First-principles data

When In incorporated on the Hg sublattice (In_Hg) (site 1 of 2) in CuHg₂GaS₄ [I4̄, #82] (site fraction 1/8) is calculated with vdW-DF2, the computed energy of the lowest unoccupied state relative to the highest occupied state is 0.000 eV.
When a neutral I vacancy (site 2 of 3) in CsBe2I5 [C2] (32-atom cell) is calculated with DD-r2SCANH, the computed energy of the lowest unoccupied state relative to the highest occupied state is 2.941 eV, the total spin moment ms of the cell is 1 μB and the maximum site-projected spin moment is 0.319 μB.
When Bi₃Te₂S [P3̄m1, #164] is calculated with r2SCAN+rVV10, the computed energy of the lowest unoccupied state relative to the highest occupied state is 0.000 eV.
We ran DFT (r2SCAN) on Tl substituting for Pb (7-fold site) in CsK3Mg2Pb2 [Pm] (12.5% Tl) and found that its computed energy of the lowest unoccupied state relative to the highest occupied state is 0.000 eV.
When P incorporated on the S sublattice (P_S) (4-fold site) in a sheet of HRhS₂ (site fraction 1/16) is calculated with vdW-DF3-opt2, the computed energy of the lowest unoccupied state relative to the highest occupied state is 0.000 eV.
When ordered In₀.₆₂₅Al₀.₃₇₅Sb [Cm, #8] is calculated with DFT-LDA, the computed energy of the lowest unoccupied state relative to the highest occupied state is 0.000 eV.
We ran HSE06+D3(BJ) on copper(II) metasilicate [Pmma, #51] (remark: not the ground state) and found that its computed energy of the lowest unoccupied state relative to the highest occupied state is 3.823 eV and its maximum site-projected spin moment is 0.777 μB.
We ran PBEsol0 on Co incorporated on the Ga sublattice (Co_Ga) (site 1 of 2) in hexagonal digallium trisulfide [P6₁, #169] (site fraction 1/12) and found that its computed energy of the lowest unoccupied state relative to the highest occupied state is 1.942 eV, its total spin moment ms of the cell is 4 μB and its maximum site-projected spin moment is 2.589 μB.